Crystal; Case; Functional; Remark; Segregation energy from a substitutional site in bulk Cu (negative if bound) [eV]
fcc Cu Σ19(331)[1-10] STGB containing a solute In atom; most compressed Cu substitutional site, solute coverage 1/1.11 nm⁻²; DFT-r2SCAN; this method missed its lab check; 0.29